P63mc InN(11-20) on P-4m2 AlInP2(100) [zincblende (110)] by r²SCAN+rVV10 with HSE06 band edges → valence band lineup (InN measured from AlInP2) -1.09 eV, conduction band lineup (InN measured from AlInP2) -2.60 eV
ScCu2Ga on a SiGe(001) substrate by DFT (r2SCAN) → γ_int 0.46 J m⁻²
LaAsTe(001) (Pnma) on CuCl(110) (F-43m) by r²SCAN+rVV10 → work of separation per unit area 1.14 J m⁻², shortest interfacial contact distance 2.33 angstrom, interfacial dipole energy -0.99 eV
LaAlO3/BiAlO3 heterostructure grown on NdGaO3(001) by a dielectric-dependent hybrid+SOC → valence band lineup (LaAlO3 measured from BiAlO3) -0.524 eV, calculated band gap Eg of LaAlO3 5.436 eV, calculated band gap Eg of BiAlO3 2.878 eV
Sc5Si3 on a Si(111) substrate, with segregated Ga by r²SCAN with HSE06 band edges (remark: this method failed its lab check) → Ec − EF at the interface 0.16 eV, EF − Ev at the interface 0.96 eV
ScAl3N4(010) (Cm) on WC(11-20) (P-6m2) by r²SCAN+rVV10 (remark: this method missed its lab check) → zero-frequency relative permittivity of the film in the normal direction 9.18
Zr2Ni on a 4H-SiC(000-1) substrate by r²SCAN with HSE06 band edges (remark: this method failed its lab check) → Ec − EF at the interface 2.11 eV, EF − Ev at the interface 1.03 eV
ScPd on a Ge(001) substrate by DFT (r2SCAN) → γ_int 0.21 J m⁻²
YGa2(10-11) (P6/mmm) on SnO2(100) (P42/mnm) by r²SCAN+rVV10 → shortest interfacial contact distance 1.88 angstrom, interfacial dipole energy -1.77 eV
Ni(001) on Pd2Si(10−11) (Fe2P structure) by r²SCAN+rVV10 → interface spacing 1.63 angstrom
Cu(111) on C(111) (diamond structure) by r²SCAN+rVV10 with HSE06 band edges → Ec − EF at the interface 3.81 eV
MoGe2(001) (Pnma) on ScAuSn(110) (F-43m) by r²SCAN+rVV10 (remark: this method failed a lab check: work of separation) → work of separation per unit area 2.63 J m⁻²
Ag2O3(010) (Fdd2) on GeSe(001) (Pnma) by r²SCAN+rVV10 → work of separation per unit area 3.29 J m⁻², shortest interfacial contact distance 1.74 angstrom, interfacial dipole energy 1.58 eV
Ti(0001)/4H-SiC(0001) contact with an interfacial Cl interstitial, 3.05·10¹⁴ at./cm² by DFT (r2SCAN) (remark: the cell has a built-in field; a lone dopant may differ; an idealized interface; this method failed its lab check on Si and Ge) → electron Schottky barrier height 0.97 eV, φB,p 1.63 eV
Au(111) on VC(001) (rock salt structure) by r²SCAN+rVV10 → interface separation energy 1.68 J m⁻², metal–substrate work of adhesion Wa (not exceeding 2σ_metal) 1.68 J m⁻², Young contact angle θY 68 deg, interface spacing 2.41 angstrom
BaSi on Si(001), with segregated In by DFT (r2SCAN) → γ_int 0.36 J m⁻²
crystalline Ag3Ni–a-HfO2 interface by r²SCAN with HSE06 band edges (remark: a learned potential made the glass; doubtful) → EF − Ev at the interface 3.595 eV
Sr(001) on LaScO3(100) (orthorhombic perovskite structure) by r²SCAN+rVV10 → interface spacing 1.96 angstrom
Ni2In3(01-11) (P-3m1) on Ba2OTe(001) (P4/nmm) by r²SCAN+rVV10 (remark: this method failed a lab check: work of separation) → work of separation per unit area 0.57 J m⁻²
a-Lu0.7Zr0.3O1.65 deposited on 4H-SiC by r²SCAN with hybrid band edges (remark: a learned potential made the glass) → valence-band offset ΔEv (barrier for holes from 4H-SiC into Lu0.7Zr0.3O1.65) 2.195 eV
Zr2N2S(0001) (P63/mmc) on Zn2SnO4(101) (Imma) [spinel (111)] by r²SCAN+rVV10 → work of separation per unit area 1.50 J m⁻², shortest interfacial contact distance 1.87 angstrom, interfacial dipole energy 1.57 eV
I41md NbAs(103) on R-3m SrCN2(01-12) by r²SCAN+rVV10 with HSE06 band edges (remark: this method failed a lab check: a barrier's change between two metals on one substrate) → Ec − EF at the interface 2.20 eV, EF − Ev at the interface 2.21 eV
Ni3Si on Ge(111) by DFT (r2SCAN) → γ_int 0.84 J m⁻²
P63/mmc Ru(10-10) on Pmn21 Cu2MgSiSe4(010) by r²SCAN+rVV10 (remark: this method failed a lab check: work of separation) → work of separation per unit area 1.75 J m⁻²